- In4PNSb2 (R3m): LDA density of states within about 0.2 eV of the Fermi energy 0.186 states/eV per atom
- La2AgAl7 (P-4m2): r2SCAN density of states within about 0.2 eV of the Fermi energy 0.281 states/eV per atom
- VTi2SiC4 (P3m1, #156), uniaxial ε_[11-20] = -1.5%, ε⊥ = 0: HSE06 density of states within about 0.2 eV of the Fermi energy 0.200 states/eV per atom, elastic strain energy 2.882 meV per atom, σ (uniaxial, tension positive) -5.271 GPa
- Cu5In (P-62m): MS-B86bl density of states within about 0.2 eV of the Fermi energy 0.293 states/eV per atom
- Al4AsS3 (I4/mmm, #139), +2.4% axial strain in the [001] direction: r2SCAN+rVV10 density of states within about 0.2 eV of the Fermi energy 0.312 states/eV per atom, elastic strain energy 3.333 meV per atom, σ (uniaxial, tension positive) 2.478 GPa
- TaWGe (tantalum tungsten germanide) (P4/nmm, #129), lattice fixed to that of TaVGe: r2SCAN+SOC density of states within about 0.2 eV of the Fermi energy 0.488 states/eV per atom
- Cu5Ge (copper germanide) (R32, #155), (0001) in-plane biaxial strain of +2.4%, no out-of-plane cell relaxation: r2SCAN-L density of states within about 0.2 eV of the Fermi energy 0.307 states/eV per atom, elastic strain energy 12.31 meV per atom, mean in-plane normal stress in the tension-positive convention 6.479 GPa
- ZrCuGe2 (zirconium copper germanide) (P4/nmm, #129): mBEEF density of states within about 0.2 eV of the Fermi energy 0.395 states/eV per atom
- Mg-La compound Mg4La (I4/m, #87): LDA density of states within about 0.2 eV of the Fermi energy 0.485 states/eV per atom
- Hf-Ir-Rh compound HfIrRh2 (P4/mmm, #123): rSCAN (remark: doubtful: the average over energy may be far from the value at the Fermi level itself, and can even change the other way) density of states within about 0.2 eV of the Fermi energy 0.794 states/eV per atom
- alpha-titanium (P63/mmc, #194): AM05 density of states within about 0.2 eV of the Fermi energy 1.138 states/eV per atom, mean Fermi velocity ⟨vF⟩ 2.673 10⁵ m/s
- PtCo4Pd (P2/m): HSE06 density of states within about 0.2 eV of the Fermi energy 0.331 states/eV per atom, degree of spin polarisation around EF -19.83 %, largest single-site spin moment (m_max) 2.330 μ_B
- V-Fe-Co-Sn compound VFeCoSn (F-43m, #216): r2SCAN-L density of states within about 0.2 eV of the Fermi energy 0.436 states/eV per atom, mean Fermi velocity ⟨vF⟩ 2.247 10⁵ m/s, degree of spin polarisation around EF 75.15 %, largest single-site spin moment (m_max) 1.167 μ_B
- In5Ge (Cmmm): r2SCAN+SOC density of states within about 0.2 eV of the Fermi energy 0.455 states/eV per atom
- RuPdP (ruthenium palladium phosphide) (P4/nmm, #129), lattice fixed to that of CoPdP: HSE06 density of states within about 0.2 eV of the Fermi energy 0.484 states/eV per atom
- ordered Sn0.5Ge0.5 (P3m1, #156): HSE06 density of states within about 0.2 eV of the Fermi energy 0.073 states/eV per atom
- Co-Ag-Sn compound CoAgSn4 (P4/mmm, #123): LDA density of states within about 0.2 eV of the Fermi energy 0.472 states/eV per atom
- PtZnAgSb (platinum zinc silver antimonide) (F-43m, #216): AM05 density of states within about 0.2 eV of the Fermi energy 0.537 states/eV per atom, mean Fermi velocity ⟨vF⟩ 5.596 10⁵ m/s
- NbW4 (I4/m): WC density of states within about 0.2 eV of the Fermi energy 0.398 states/eV per atom
- TaRhPtZn (I-4m2): PBEsol density of states within about 0.2 eV of the Fermi energy 0.342 states/eV per atom, mean Fermi velocity ⟨vF⟩ 3.212 10⁵ m/s, VRH shear modulus G 84.89 GPa, Hill Young's modulus EH 228.4 GPa, elastic tensor component C11 293.4 GPa, elastic tensor component C12 229.6 GPa
- Ta-Nb-Ag compound TaNbAg3 (Cmcm, #63): r2SCAN (remark: doubtful) density of states within about 0.2 eV of the Fermi energy 0.804 states/eV per atom
- ordered InAs0.2Sb0.8 (R3m, #160): PBEsol density of states within about 0.2 eV of the Fermi energy 0.050 states/eV per atom
- L21 Fe2MnGa (Fm-3m): r2SCAN (remark: not the ground state) density of states within about 0.2 eV of the Fermi energy 0.819 states/eV per atom, mean Fermi velocity ⟨vF⟩ 2.896 10⁵ m/s, degree of spin polarisation around EF -40.79 %, largest single-site spin moment (m_max) 2.761 μ_B
- Zr3CuAl3Sn2 (P-62m): r2SCAN (remark: doubtful: the average over energy may be far from the value at the Fermi level itself, and can even change the other way) density of states within about 0.2 eV of the Fermi energy 0.214 states/eV per atom
- AgSb2 (silver antimonide) (P-3m1, #164): PBEsol+D3 density of states within about 0.2 eV of the Fermi energy 0.457 states/eV per atom
- Mo3N2 (molybdenum nitride) (R-3c, #167): r2SCAN+D3(BJ) density of states within about 0.2 eV of the Fermi energy 0.547 states/eV per atom
- Nb-Rh-Cu compound NbRhCu4 (F-43m, #216): LDA (remark: doubtful: the average over energy may be far from the value at the Fermi level itself, and can even change the other way) density of states within about 0.2 eV of the Fermi energy 0.306 states/eV per atom
- CoAlSi (cobalt aluminum silicide) (P21/m, #11): AM05 density of states within about 0.2 eV of the Fermi energy 0.486 states/eV per atom
- ordered W0.375Mo0.625 (Fmmm, #69): BEEF-vdW density of states within about 0.2 eV of the Fermi energy 0.583 states/eV per atom
- Sr-Ag-Ga compound Sr2AgGa (Amm2, #38): LDA (VWN) density of states within about 0.2 eV of the Fermi energy 0.815 states/eV per atom, mean Fermi velocity ⟨vF⟩ 3.866 10⁵ m/s
- ZnPb4Se2Te3 (I-4m2, #119), lattice fixed to that of ZnHg4Se2Te3: LDA density of states within about 0.2 eV of the Fermi energy 0.174 states/eV per atom
- In3TeIS (P3m1, #156), lattice fixed to that of In3TeSeS: rev-vdW-DF2 (remark: doubtful) density of states within about 0.2 eV of the Fermi energy 0.441 states/eV per atom